Calculated properties

crystal & system & method & remark & result \\
\hline
bare TiN(100) surface & surface Ti atom (bonded to 6 N; 2.2 Å below the surface's top heavy atom; one of 13 alike) & PBEsol ΔSCF on r2SCAN+rVV10 geometries & its lab check passed, but had no case like this & Ti 2p3/2 chemical shift referenced to the substrate's own Ti 2p3/2 line -0.15 eV \\
bare C54-TiSi2(001) & surface Ti atom (bonded to H and 8 Si, and to C and Al of the adsorbate; 0.1 Å above the adsorbate-free surface's top heavy atom) beside intact adsorbed AlEt3, coverage 0.64 per nm² & r2SCAN ΔSCF on r2SCAN+rVV10 geometries & its lab check passed, but had no case like this; the thin slab distorts; the surface is metastable, as it has a lower form & Ti 2p3/2 chemical shift referenced to the substrate's own Ti 2p3/2 line 0.72 eV; initial-state component of the Ti 2p3/2 binding energy shift with respect to the substrate line 1.08 eV; final-state component of the Ti 2p3/2 CLS (referenced to the substrate line) -0.36 eV \\
gaseous tetrakis(dimethylamido)titanium (Ti(NMe2)4) & Ti atom (bonded to 4 N), isolated molecule & RPBE ΔSCF on r2SCAN+rVV10 geometries & less sure for a transition metal in a compound & Ti 2p3/2 BE shift from Ti with 4 bonded Cl neighbors in TiCl4 vapor -4.20 eV \\
hydroxylated anatase TiO2(001), with 4.7 terminal OH per nm² & surface Ti atom (bonded to 4 O, and to N of the adsorbate; 1.5 Å below the adsorbate-free surface's top heavy atom) beside the adsorbed product of the step OH* + aniline → NHPh* + H2O, coverage 0.78 per nm² & HSE06 ΔSCF on r2SCAN+rVV10 geometries & the real surface's full reconstruction is left out; the product may have lower forms; less sure for a transition metal in a compound & Ti 2p3/2 chemical shift referenced to the substrate's own Ti 2p3/2 line -1.41 eV \\
pristine ruthenium (0001) substrate & Ti atom (bonded to 4 Cl, and to Ru of the surface) of intact adsorbed TiCl4, coverage 0.99 per nm² & RPBE ΔSCF on r2SCAN+rVV10 geometries & not checked against measurements; less sure for a transition metal in a compound & titanium 2p3/2 core-electron binding energy shift (ΔCEBE) from Ti bonded to 4 Cl in gaseous TiCl4, after addition of the work function of the surface without adsorbate -5.19 eV \\
(2×1)-reconstructed Si(100) surface with each dimer atom capped by one H & Ti atom (in C6H18N3Ti; bonded to 3 N, and to Si of the surface) of the adsorbed product of the step Si-H* + Ti(NMe2)4 → Si-Ti(NMe2)3* + HNMe2, coverage 0.85 per nm² & HSE06 ΔSCF on r2SCAN+rVV10 geometries & not checked against measurements; the product may have lower forms; less sure for a transition metal in a compound & core-level Ti 2p3/2 binding-energy shift (relative to Ti bonded to 4 N in gaseous Ti(NMe2)4) -0.44 eV \\
bare TiC(100) surface & surface Ti atom (bonded to 6 C; 2.2 Å below the surface's top heavy atom; one of 13 alike) & r2SCAN ΔSCF on r2SCAN+rVV10 geometries & its lab check passed, but had no case like this & Ti 2p3/2 chemical shift referenced to the substrate's own Ti 2p3/2 line 0.02 eV; initial-state component of the Ti 2p3/2 binding energy shift with respect to the substrate line 0.02 eV; final-state component of the Ti 2p3/2 CLS (referenced to the substrate line) 0.00 eV \\
bare RuAl(110) surface & Ti atom (in Br3Ti; bonded to 3 Br, and to Ru and 2 Al of the surface) of reacted TiBr4 (split into Br3Ti (on Al and Ru) and Br (on Ru)), coverage 1.00 per nm² & PBEsol ΔSCF on r2SCAN+rVV10 geometries & not checked against measurements; other products may be lower; less sure for a transition metal in a compound & titanium 2p3/2 core-electron binding energy shift (ΔCEBE) from Ti bonded to 4 Br in gaseous TiBr4, after addition of the work function of the surface without adsorbate -4.48 eV \\
gaseous (cyclopentadienyl)trimethoxotitanium (TiCp(OMe)3) & Ti atom (bonded to 3 O and 5 C), isolated molecule & r2SCAN ΔSCF on r2SCAN+rVV10 geometries & less sure for a transition metal in a compound & Ti 2p3/2 BE shift from Ti with 4 bonded Cl neighbors in TiCl4 vapor -2.82 eV; Ti 2p3/2 initial-state shift vs. Ti bound to 4 Cl in TiCl4(g) -2.61 eV; core-hole screening part of the Ti 2p3/2 CLS relative to Ti coordinated to 4 Cl in an isolated TiCl4 molecule -0.21 eV \\
gaseous tetraisopropoxotitanium (Ti(OiPr)4) & Ti atom (bonded to 4 O), isolated molecule & r2SCAN ΔSCF on r2SCAN+rVV10 geometries & less sure for a transition metal in a compound & Ti 2p3/2 BE shift from Ti with 4 bonded Cl neighbors in TiCl4 vapor -2.66 eV; Ti 2p3/2 initial-state shift vs. Ti bound to 4 Cl in TiCl4(g) -2.70 eV; core-hole screening part of the Ti 2p3/2 CLS relative to Ti coordinated to 4 Cl in an isolated TiCl4 molecule 0.04 eV \\
bare NiAl(110) surface & Ti atom (in I3Ti; bonded to 3 I, and to Ni of the surface) of reacted TiI4 (split into I3Ti (on Ni) and I (on Al and Ni)), coverage 1.08 per nm² & r2SCAN ΔSCF on r2SCAN+rVV10 geometries & not checked against measurements; other products may be lower; less sure for a transition metal in a compound & core-level Ti 2p3/2 binding-energy shift (relative to Ti bonded to 4 I in gaseous titanium tetraiodide, after adding the adsorbate-free surface's work function) -3.38 eV; initial-state part of the Ti 2p3/2 shift (relative to Ti bonded to 4 I in gaseous titanium tetraiodide, after adding the adsorbate-free surface's work function) -0.60 eV; final-state (screening) part of the Ti 2p3/2 shift (relative to Ti bonded to 4 I in gaseous titanium tetraiodide, after adding the adsorbate-free surface's work function) -2.78 eV \\
pristine α-Al2O3(0001) & Ti atom (bonded to 4 Cl, and to 3 O of the surface) of intact adsorbed TiCl4, coverage 0.73 per nm² & PBEsol ΔSCF on r2SCAN+rVV10 geometries & not checked against measurements; partly dissociated, with a bond stretched by over 18%; less sure, as electrons probably drifted into a level that the hole pulls down; less sure for a transition metal in a compound & Ti 2p3/2 BE shift from Ti with 4 bonded Cl neighbors in TiCl4 vapor -1.57 eV \\